DFT results

Bi2Se2ClI in P3m1, Ge substituting for Bi (6-fold site), 1 in 8 / HSE06+D3(BJ) / theoretical E<sub>LUMO</sub> − E<sub>HOMO</sub>: 0.741 eV / net spin magnetization integrated over the cell: 1 μ_B / maximum local spin moment: 0.238 μ_B
Mg<sub>4</sub>PdBi in #15, (001) slab, 5.3 Å thick film / TM / DOS near E<sub>F</sub> (about ±0.2 eV): 0.359 states/eV per atom
Pt<sub>6</sub>Ni<sub>5</sub>Al in #12, (100) slab, 19.4 Å thick film / BEEF-vdW / net spin moment: 0.37 μB per atom
Sr<sub>2</sub>In<sub>3</sub>GaO<sub>8</sub> in #166 / PBEsol / ⟨ε<sub>∞</sub>⟩: 4.204 / directionally averaged long-wavelength refractive index: 2.050
MgIr<sub>4</sub> in #87, (110) slab, 8.6 Å thick film / r2SCAN+rVV10 / theoretical VBM–CBM gap: 0.00 eV
TaNbCo5Ni in P4/mmm, Cu substituting for Co (next to 8 Co and 4 Nb), 1 in 20 / r2SCAN / DOS near E<sub>F</sub> (about ±0.4 eV): 0.422 states/eV per atom / spin polarisation near the Fermi level: -60.79 % / net spin magnetization integrated over the cell: 8.796 μ_B / maximum local spin moment: 0.835 μ_B
VPtGa in I4mm, neutral Ga vacancy, 27-atom cell / PBEsol / DOS near E<sub>F</sub> (about ±0.4 eV): 0.601 states/eV per atom
SrAg2GaSn in Imm2, neutral Ga interstitial, 25-atom cell / HISS / DOS near E<sub>F</sub> (about ±0.4 eV): 0.279 states/eV per atom
CoAu<sub>5</sub> in #123, (101) slab, 11.1 Å thick film / HSE12s (remark: doubtful: the cells may be in different spin or electronic states, so their differences needn't come from the stated change) / DOS near E<sub>F</sub> (about ±0.2 eV): 0.279 states/eV per atom / spin polarisation near the Fermi level: -6.07 % / maximum local spin moment: 2.588 μ_B
Nb<sub>6</sub>Zr<sub>2</sub>VCr<sub>3</sub> in #65 / MACE-MPA-0 (machine-learned potential) / bulk elastic modulus: 153 GPa
MgAg<sub>3</sub>In<sub>3</sub>, thin (0001)-oriented layer, ca. 11 Å thick, in the ordered crystal's own setting, outermost In sites occupied by Sn / HSE12+SOC (remark: doubtful: this k-mesh is coarse for a metal) / E<sub>vac</sub> − E<sub>F</sub>: 4.68 eV
Y<sub>6</sub>Au<sub>5</sub>Sn in #65, (010) slab, 7.6 Å thick film / HISS (remark: doubtful: it includes the strain energy of another functional's geometry) / E<sub>surf</sub>: 1.09 J/m2